Computed values

1. Hf₂TiS₄Se₂ in Cm: HSE06+D3 lattice parameter a 18.61 angstrom, cell parameter along the b axis 3.589 angstrom, lattice constant c 6.094 angstrom, crystal density 5.640 g/cm^3, mean NN distance 2.494 angstrom, interaxial angle β in the conventional cell 90.21 degrees
2. A15 V3Sb in Pm-3n, In substituting for Sb, 1 in 8: PET-OMAD-S (machine-learned potential) substitution energy 1.5 eV
3. cobalt gold silicide Co₂AuSi₄ in R3̄m, Li_{Au} defect, 1 of 4 replaced: r2SCAN+SOC substitution energy 0.1 eV
4. SrLaAg2Ge2 in P-3m1, (11-20) surface, 9.1 Å film: DFT (PBEsol) calculated band gap Eg 0.0 eV